NbReSe4 (space group P-6m2, No. 187) / LDA / N(E) within ~0.2 eV of EF 0.797 states/eV per atom
Cd2NF (space group R-3m, No. 166), +0.5% [0001] uniaxial strain / PBEsol / N(E) within ~0.2 eV of EF 0.160 states/eV per atom / average vF 2.325 10⁵ m/s